{"formula": "InAl2N3", "sg": "P-3m1", "case": "+3% uniaxial strain along [1-100], other dimensions held", "xc": "DFT (r2SCAN)", "average nearest-neighbor distance [Å]": 2.103, "distance from nitrogen to the closest atom in its first coordination shell [Å]": 2.063, "longest center-to-vertex distance in the N coordination polyhedron [Å]": 2.288}
{"formula": "Ag2SrSiSe4", "sg": "I-42m, tetragonal", "case": "with the lattice vectors of BaAg2SiSe4", "xc": "DFT (r2SCAN)", "average nearest-neighbor distance [Å]": 2.530, "⟨dNN⟩ (Sr site, 8-fold coordination) [Å]": 3.416}
{"formula": "AgFeBa2", "sg": "R3m, rhombohedral", "case": "with the lattice vectors of Ba2FeLi", "xc": "DFT-PBEsol", "average nearest-neighbor distance [Å]": 2.981, "⟨dNN⟩ (Ag site, 3-fold coordination) [Å]": 2.606}
{"formula": "Ca2N2F", "sg": "C2/c, monoclinic", "case": "with the lattice vectors of Ba2N2F", "xc": "DFT (r2SCAN)", "average nearest-neighbor distance [Å]": 1.948, "⟨dNN⟩ (Ca site, 8-fold coordination) [Å]": 2.789}
{"formula": "Pb2Ge3", "sg": "R3m", "case": "on the lattice of Sn2Ge3", "xc": "DFT (r2SCAN)", "average nearest-neighbor distance [Å]": 2.549, "⟨dNN⟩ (Pb site, 4-fold coordination) [Å]": 2.675}
{"formula": "CoPtSi", "sg": "F-43m, cubic", "case": "with the lattice vectors of PtPdSi", "xc": "DFT (r2SCAN)", "average nearest-neighbor distance [Å]": 2.463, "⟨dNN⟩ (Co site, 4-fold coordination) [Å]": 2.463}
{"formula": "2H-SnS2", "sg": "P-3m1, trigonal", "case": "+2.25% shear deformation between [0001] and [11-20]", "xc": "HSE06+D3", "average nearest-neighbor distance [Å]": 2.555, "distance from tin to the closest atom in its first coordination shell [Å]": 2.555, "longest center-to-vertex distance in the Sn coordination polyhedron [Å]": 2.559}
{"formula": "TiGa2MgO6", "sg": "R3, rhombohedral", "case": "with the lattice vectors of MgAl2TiO6", "xc": "hybrid DFT (HSE06)", "average nearest-neighbor distance [Å]": 1.876, "⟨dNN⟩ (Ga site, 6-fold coordination) [Å]": 1.962}
{"formula": "GaAl2As3", "sg": "C2221", "case": "on the lattice of GaAl2P3", "xc": "DFT (r2SCAN)", "average nearest-neighbor distance [Å]": 2.368, "⟨dNN⟩ (As site, 4-fold coordination) [Å]": 2.369}
{"formula": "ZnBr3", "sg": "C2", "case": "on the lattice of HgBr3", "xc": "DFT-PBEsol", "average nearest-neighbor distance [Å]": 2.430, "⟨dNN⟩ (Zn site, 4-fold coordination) [Å]": 2.417}
{"formula": "Ba3SSe2", "sg": "C2/c, monoclinic", "case": "with the lattice vectors of Pb3SSe2", "xc": "DFT-PBEsol", "average nearest-neighbor distance [Å]": 2.991, "⟨dNN⟩ (Ba site, 6-fold coordination) [Å]": 3.020}
{"formula": "ZnNa2KH5", "sg": "Immm, orthorhombic", "case": "-1.5% (001) biaxial strain, out-of-plane dimension fixed", "xc": "DFT (r2SCAN)", "average nearest-neighbor distance [Å]": 2.061, "distance from potassium to the closest atom in its first coordination shell [Å]": 2.746, "longest center-to-vertex distance in the K coordination polyhedron [Å]": 2.847}